Computed values

Crystal & Symmetry & System & Functional & Remark & Result \\
\hline
gallium zinc oxide (amorphous, 1 Ga per 2 Zn) & - & O atom (of a hydroxyl; neighbours Zn at 2.06 Å (which has 4 O), Zn at 2.21 Å (4 O), Zn at 2.30 Å (5 O); H at 0.973 Å; 0.97 Å from the defect) at interstitial H (charge +1; as a hydroxyl; nearest metals Zn at 2.5 Å, Zn at 2.5 Å, Zn at 2.7 Å, Zn at 2.9 Å and Zn at 3.2 Å) & LAK with a full core hole on r²SCAN geometries & such values missed their lab check; a learned potential made the glass; includes a lasting rearrangement of the glass & oxygen K-edge absorption threshold shift ΔE relative to the same atom in the absence of the defect 1.59 eV; O K-edge absorption centroid shift relative to the same atom without the defect 0.50 eV \\
cubic Y2O3 & Ia-3 & interstitial H next to interstitial H, charge -1, spin 1/2, about C3 symmetry, nucleus: Y with 6 O at 2.25 to 2.34 Å, 4.44 Å from the atom with the most spin, mean of 3 alike & DD-PBE0 on HSE06 geometries & this charge is never the stable one; the isotropic part lacks core polarization & ⁸⁹Y isotropic hyperfine coupling constant -1.69 MHz; axial component b of the ⁸⁹Y hyperfine tensor (where A∥ = a + 2b) -0.22 MHz \\
cell of 16 SrO formula units in the NaCl structure with 2 Mg substituting for Sr & - & one quasi-random realization, no residual stress & DFT (PBEsol) & not checked against measurements & energy of mixing from 0.875 NaCl-type SrO + 0.125 NaCl-type MgO 162.0 meV per formula unit \\
clean (100) surface of ZrN & - & recoil ejection of Zr from the surface, Zr bonded to 5 N atoms of the slab and 0.14 Å lower than the highest atom, initial velocity along the outward normal, 0.84 nm² supercell, T = 0 K & r²SCAN+rVV10 on r²SCAN geometries & not checked against measurements; the free atom's calculated spin isn't the real one's & energy cost of removing a neutral zirconium atom with all atomic positions fixed 10.12 eV \\
gaseous La(C2H12B2N)3(thf) (C2H12B2N has SMILES [BH3-][N+]([BH3-])(C)C) & - & from the crystal with space group Pca21, 8 formula units per primitive cell, hypothetical packing copied from the Nd analogue, an ordered model of a disordered crystal & rev-vdW-DF2 & - & total dipole moment 4.50 D; average La-O bond distance 2.582 angstrom; average La-B bond distance 2.912 angstrom \\
bare Ir(111) & - & band of the Mo-O stretch of O bonded to Ir and Mo (one mode per cell) at the reacting site after the step MoO2Cl* → MoO2* + Cl* (earlier: MoO2Cl2 dissociates at its bond to Cl), 1.0 nm² cell & rev-vdW-DF2 & not checked against measurements; the product may have lower forms & out-of-plane IR intensity per cell 0.1 km/mol \\
ferroelectric LiNbO3 & - & vanadium substituting for Nb & HSE06 hybrid DFT & - & V–O nearest-neighbour bond length for charge -3 2.07 angstrom; V off-site displacement, q = -3 0.17 angstrom \\
Q³ α-cristobalite SiO2(101) surface (4.9 SiOH nm⁻²) & - & band of the O-H stretch of weakly hydrogen-bonded OH bonded to Si (the higher in wavenumber of 2 such; 2 modes per cell) at the reacting site before the step O-H* + Hf(OEt)4 → O-Hf(OEt)3* + EtOH, in-plane cell area of 1.6 nm² & rev-vdW-DF2 & not checked against measurements & out-of-plane IR intensity per cell 6.0 km/mol \\
otherwise clean InP(110) & - & reaction Cl* + H* → HCl(g) (recombinative desorption) at two bonded surface atoms (In-Cl and P-H), 1.47 nm² cell & RPBE//r²SCAN+rVV10 & not checked against measurements & reaction energy to the separated products 0.99 eV; surface reaction energy excluding product desorption 1.03 eV; energy required to desorb the gaseous product -0.04 eV \\
adsorbate-free Mo (110) facet & - & O atom (in C11H10Co2O5; bonded to C, and to 3 Mo of the surface) of the adsorbed product of the step CCTBA → CO* + C11H10Co2O5* (CCTBA dissociates at its Co-C bond), adsorbed at a surface density of 0.89 × 10¹⁴ per cm² & PBEsol ΔSCF on r²SCAN+rVV10 geometries & its lab check passed, but had no case like this; the product may have lower forms & O 1s binding energy (referenced to the Fermi level, calibrated to one measured line) 532.09 eV \\
isolated Pt adatom on Cu(110) under 1.5% biaxial compressive strain & - & - & transition-state theory on RPBE with r²SCAN+rVV10's prefactor & not checked against measurements & hopping rate per path in the second easiest direction at 25 °C 9.6e-18 s⁻¹; hopping rate per path in the second easiest direction at 100 °C 7.7e-12 s⁻¹; hopping rate per path in the second easiest direction at 250 °C 4.2e-05 s⁻¹; hopping rate per path in the second easiest direction at 400 °C 0.23 s⁻¹ \\
gaseous CoCp(CO)(thf) & - & name: carbonyl(cyclopentadienyl)(tetrahydrofuran)cobalt & r²SCAN-D4//ωB97X-D3(BJ) & not checked against measurements & anion VDE (anion is a weakly bound complex of fragments) 1.78 eV \\
amorphous phase of In-Ga-Zn-O with 2:1:3 cation stoichiometry & - & O atom (neighbours Ga at 1.90 Å (which has 4 O), Zn at 1.91 Å (4 O), In at 2.08 Å (5 O); 3.68 Å from the defect) at interstitial H (charge -1; as H on metal; nearest metals Zn at 1.7 Å, Ga at 1.8 Å, In at 2.6 Å, Ga at 3.0 Å and Zn at 3.0 Å) & r2SCAN meta-GGA & such values missed their lab check; a learned potential made the glass; usually not the lowest form at this charge & ¹⁷O C_Q 4.34 MHz; ηQ 0.10 \\
gallium antimonide (GaSb) & - & W_{Ga} defect, charge state +1, 2 unpaired electrons, free-carrier scattering neglected & PBEsol (partly with r²SCAN force constants) + T-matrix and Boltzmann transport & the same calculation in r2SCAN missed its lab check on dopants that give free carriers; the defect's scattering is probably a little low; leaves out scattering by the defect's spin or reorientation; the host's gap nearly or wholly closes in this functional & κ_lat(300 K) at a defect concentration of 1×10¹⁷ cm⁻³ 29.9 W/mK; κph (T = 300 K, n_def = 1 × 10¹⁸ cm⁻³) 29.2 W/mK; lattice thermal conductivity at 300 K for a defect concentration of 1 × 10¹⁹ cm⁻³ 24.7 W/mK; 300 K lattice thermal conductivity at a defect density of 1E20 cm-3 14.3 W/mK; κ_lat(300 K) at a defect concentration of 1×10²¹ cm⁻³ 5.92 W/mK \\
B at the coincidence interface of Cu(111) with Ta-terminated WC-type TaN(0001) & - & one solute atom per 0.66 nm², matched at 4:3 surface cells, rotated by 30°, TaN strained by -0.6% and -0.6% & r2SCAN meta-GGA & this method missed its lab check; an idealized interface, with no sites tried inside the TaN; the host has moments that may be an artifact; the conductor would break within itself first & Rice-Wang ΔW_sep per solute, solute retained on the cleaved Cu surface (< 0 embrittling) 1.10 eV; change in work of separation per unit area (solute on the Cu fracture surface) 0.27 J/m² \\
sapphire (Al2O3) & - & nearest-neighbor Si_{Al}–Hf_{Al} pair, lowest-energy configuration for each charge state & HSE06 hybrid DFT & the pair may not be bound; its two charges lie on unlike sites or axes; not checked against measurements & (+2/0) charge transition level above the VBM at -1.5% hydrostatic volume change 5.595 eV; (+2/0) charge transition level above the VBM at +1.5% hydrostatic volume change 5.402 eV; (+2/0) charge transition level above the VBM at -2% biaxial strain in the (001) plane 5.676 eV; (+2/0) charge transition level above the VBM at +2% biaxial strain in the (001) plane 5.104 eV; (+2/0) charge transition level above the VBM at -1% strain under uniaxial stress along [100], most favorable defect orientation 5.535 eV; (+2/0) charge transition level above the VBM at +1% strain under uniaxial stress along [100], most favorable defect orientation 5.437 eV \\
Nb_3 on hydroxylated m-HfO2(-111) (2.3 terminal and 2.3 bridging OH groups per nm²) & - & most favorable stacked or standing-up configuration & r²SCAN+rVV10 & - & minimum intra-cluster Nb-Nb bond length 2.24 angstrom; distance to the nearest surface O atom 2.18 angstrom; total Bader charge of the cluster 0.83 e; Σm_Hirshfeld over the cluster atoms (spin only) 0.6 Bohr magnetons; cluster/support interaction energy with the isolated cluster kept at its adsorbed geometry (positive for attraction) 4.68 eV \\
amorphous phase of In-Ga-Zn-O with 2:1:1 cation stoichiometry & - & Ga atom (bonded to 4 O; 3.67 Å from the defect) at an O vacancy with one H 3.7 Å away (charge -1; as H on metal; the missing O was bonded to 1 In, 1 Ga and 1 Zn; the metals nearest to the vacant site are In at 2.2 Å, In at 2.6 Å, Ga at 3.3 Å, Zn at 3.6 Å and Ga at 3.8 Å) & HSE06 on r²SCAN geometries & such values missed their lab check; a learned potential made the glass; it may ionize in a larger cell; metals trap two of the electrons, and in HSE06 such forms are almost never as stable as charge +1; includes a lasting rearrangement of the glass & C_Q(⁷¹Ga) 19.5 MHz \\
4H-CSi & P63mc & nearest-neighbor B_{C}–Al_{Si} pair, lowest-energy configuration for each charge state & HSE06 hybrid DFT & not checked against measurements & ΔEf (q = -1, EF = E_VBM) at a hydrostatic volume change ΔV/V0 = -1.5% 183 meV; ΔEf (q = -1, EF = E_VBM) at a hydrostatic volume change ΔV/V0 = +1.5% -182 meV; formation enthalpy change of the defect in charge state -1 with -2% equibiaxial strain in the (001) plane, Fermi energy at the valence-band edge 286 meV; formation enthalpy change of the defect in charge state -1 with +2% equibiaxial strain in the (001) plane, Fermi energy at the valence-band edge -492 meV; change in defect formation energy at -1% strain under uniaxial stress along [100] for charge state -1, most favorable orientation, Fermi level at the VBM -21 meV; change in defect formation energy at +1% strain under uniaxial stress along [100] for charge state -1, most favorable orientation, Fermi level at the VBM -155 meV \\
N2H4* + F* → NH2NH* + HF* over Ru(0001) at an F precoverage of 11.8 per nm² & - & in-plane cell area 1.02 nm² & harmonic transition-state theory on r²SCAN+rVV10//rev-vdW-DF2 & the same calculation in rev-vdW-DF2 missed its lab check on clean surfaces' barriers & log10 of the forward reaction rate per site in s⁻¹ at unit coverages and 200 °C 3.7; log10 of the forward reaction rate per site in s⁻¹ at unit coverages and 300 °C 5.3; log10 of the forward reaction rate per site in s⁻¹ at unit coverages and 400 °C 6.5 \\
N out-diffusion at the Al/Rh-terminated RhAl(110) surface & - & least strongly bound atom of the N adlayer (5.3 nm⁻², 4 per cell), from its lowest-energy site within 2.15 Å below the surface to its lowest-energy adsorption site, other adatoms remaining on the surface & BEEF-vdW on rescaled rev-vdW-DF2 geometries & not checked against measurements; the highest saddle may be that of a move along the surface; not the effective barrier, as the route passes a lower minimum that would trap the atom & transition-state energy relative to the initial state, excluding zero-point energy 0.42 eV \\
ordered Hf0.5Zr0.5O2 & Pc & nearest-neighbor Ti_{Hf}–N_{O} pair, polar orthorhombic phase, Hf and Zr in alternate (001) planes, charge 0, spin 1/2, on the O site with 2 Hf and 1 Zr at a mean 2.11 Å, about C1 symmetry, nucleus: O with 1 Hf at 2.10 Å, 2 Zr at 2.10 to 2.23 Å and 1 Ti at 2.32 Å, 2.69 Å from the atom with the most spin & HSE06 hybrid DFT & this charge is never the stable one & ¹⁷O hyperfine coupling (Axx + Ayy + Azz)/3 -19.1 MHz; anisotropic ¹⁷O hyperfine coupling constant b (A∥ = a + 2b) -6.18 MHz; ¹⁷O quadrupole coupling constant -2.02 MHz; quadrupolar asymmetry parameter ηQ 0.28; N↑ − N↓ in the atom's Voronoi cell 0.037 electrons; s-orbital spin population in the atom's PAW sphere 0.002 electrons \\
O interstitial near the amorphous HfO2/amorphous SiO2 interface & - & amorphous HfO2 side of interface 2, depth 2.1 Å, bound to 1 Hf and 1 Si in the 0 charge state, 2 Hf and 1 Si in the -2 state & HSE06 hybrid DFT & one site in one model; the defect moves or rebonds away from this site; its depth differs with its charge; this method missed its lab check & E(0/-2) − EV, with EV of amorphous HfO2 1.89 eV; (0/-2) charge transition level below the CBM of amorphous HfO2 3.66 eV; E(0/-2) − EV, with EV of amorphous SiO2 2.36 eV; (0/-2) charge transition level below the CBM of amorphous SiO2 5.11 eV \\
intergranular nickel diffusion along the Σ3(112)[1-10] symmetrical tilt boundary in fcc aluminum & - & - & RPBE & the same calculation in r2SCAN missed its lab check & Em of the Ni–vacancy complex on Al sites, ∥ [1-10] 0.92 eV; Em of the Ni–vacancy complex on Al sites, ∥ [11-1] 1.15 eV; Ni interstitial(cy) migration barrier along [1-10] 0.71 eV \\
ZrO2:Sc,W (12.5 and 6.25 cat%, respectively) in the monoclinic P21/c phase & - & unstressed, disorder represented by a single Zr26Sc4W2O64 quasirandom cell & HSE06 hybrid DFT & - & average clamped static dielectric constant 20.3; smallest principal component of the clamped static dielectric tensor 16.5; intermediate principal static dielectric constant (strain-clamped) 21.0; largest principal low-frequency dielectric constant, clamped (fixed strain) 23.4 \\
V2N & P-31m & Mo migration by the vacancy mechanism, on V's site, paired with a vacancy of V & optB86b-vdW on r²SCAN geometries & not checked against measurements & binding energy of the solute–vacancy pair (positive values mean binding) 0.22 eV \\
indium gallium oxide (amorphous, 2 In per 1 Ga) & - & In atom (bonded to 6 O at 2.12 to 2.63 Å), pristine, quenched model 3 & LAK on r²SCAN geometries & such values missed their lab check, which had only other elements; a learned potential made the glass & QCC C_Q for In-115 -192 MHz \\
wurtzite InN & P63mc & interstitial Ag, with the pure elements as reservoirs & r²SCAN with HSE06 band edges & an unsure finite-size correction; a lower state may be missing; not checked against measurements & ΔHf (EF = E_VBM + Eg/2) 2.73 eV; q minimizing the formation energy E_f(q) at EF = Eg/2 above the VBM 1 e \\
a single Re adatom on Ti(0001) & - & - & transition-state theory on PBEsol & the same calculation in r2SCAN+rVV10 missed its lab check on barriers; the program warned about an electronic state & adatom hop rate per path along the easy diffusion direction at 25 °C 2.9e+07 s⁻¹; adatom hop rate per path along the easy diffusion direction at 100 °C 2.7e+08 s⁻¹; adatom hop rate per path along the easy diffusion direction at 250 °C 3.4e+09 s⁻¹; adatom hop rate per path along the easy diffusion direction at 400 °C 1.4e+10 s⁻¹ \\
ordered Mg0.75Cd0.25Te & P-43m & P_{Cd} defect, atomically ordered alloy & r²SCAN+rVV10 with HSE06 band edges & a charge may not be stable & most positive thermodynamically stable charge state 2 e; lowest stable net charge -3 e \\
zinc-blende GaP & F-43m & K on Ga's site, with the pure elements as reservoirs & HSE06 hybrid DFT & not checked against measurements & ΔHf (EF = E_VBM + Eg/2) 4.26 eV; q minimizing the formation energy E_f(q) at EF = Eg/2 above the VBM -1 e; formation energy (charge -1, Fermi level at VBM) 5.39 eV; formation energy (charge -2, Fermi level at VBM) 6.59 eV \\
gaseous SiH2(NEtMe) & - & name: (ethylmethylamido)dihydridosilicon & G0W0@ωB97X-D3(BJ)//ωB97X-D3(BJ) & not checked against measurements & EB of occupied level 7 (numbered from the HOMO, degenerate levels grouped) 12.4 eV; EB of occupied level 8 (numbered from the HOMO, degenerate levels grouped) 12.8 eV; EB of occupied level 9 (numbered from the HOMO, degenerate levels grouped) 13.4 eV; EB of occupied level 10 (numbered from the HOMO, degenerate levels grouped) 14.2 eV; EB of occupied level 11 (numbered from the HOMO, degenerate levels grouped) 15.2 eV; EB of occupied level 12 (numbered from the HOMO, degenerate levels grouped) 15.5 eV \\